| compound | case | functional | remark | segregation energy from a substitutional site in bulk NiAl (negative if bound) (mean per antisite atom) [eV] |
|---|---|---|---|---|
| aluminum in place of nickel at an asymmetric 52.2° Σ75 (3 4̄ 0)/(2 1̄1 10) grain boundary in NiAl with the CsCl structure | lowest arrangement found, 3.25 antisite atoms per nm² | RPBE | not checked against measurements | -1.27 |